DFT results

Q: What does HSE06 give for a (100) slab of Fe7Ni3 (space group C2/m) (6.3 Å film)?
A: The WF is 4.3 eV.

Task: estimate the MS1 result for a (10-10)-oriented slab of CaLa2Te3 (about 12 Å thick ({211} on the underlying cubic axes), with Lu for the outermost La).
Answer: WF 3.6 eV

Q: What does BLYP give for a (100) slab of Mo3CrC4 (space group Imm2) (5.7 Å film)?
A: The WF is 3.8 eV.

Task: estimate the r²SCAN result for the (001) surface of Au8Cu (space group I4/mmm) (5.9 Å film) (remark: doubtful).
Answer: WF 5.0 eV